Calculated properties

| formula | space group | method | remark | highest-frequency Γ mode without LO–TO splitting [cm-1] |
|---|---|---|---|---|
| tetragonal Ir6CoSi7 | P4/mmm, no. 123 | MACE-MPA-0 (machine-learned potential) | without LO-TO splitting | 389 |
| Rb2CuCrI6 | P-3m1 | SevenNet-l3i5 (machine-learned potential) | without LO-TO splitting | 178 |
| orthorhombic Sc2LiAgTe4 | Ima2, no. 46 | MACE-MPA-0+D3(BJ) (machine-learned potential) | without LO-TO splitting | 372 |
| hexagonal Sr4PdCuZn2 | P-6m2, no. 187 | rVV10 | without LO-TO splitting | 187 |